With r²SCAN, we obtain for an O atom (bonded to 1 In, 1 Ga and 2 Zn at 1.89 to 2.25 Å) in non-crystalline InGaZnO4 formed by cooling at 3 kelvin per picosecond (defect-free, melt-quenched sample 2) (remark: such values missed their lab check; a learned potential made the glass) a NQCC C_Q for ¹⁷O of -1.88 MHz and a quadrupolar asymmetry of 0.18.